When a freestanding sheet of MoWO6 (uniaxial strain εyy = -2%, y in-plane and ⊥ shortest lattice vector) is calculated with DFT (PBE), the hole mass (harmonic mean over directions) is 1.168 m_e, the energy relative to the unstrained cell is 4.056 meV/atom and the uniaxial stress, positive in tension is -3.424 N/m.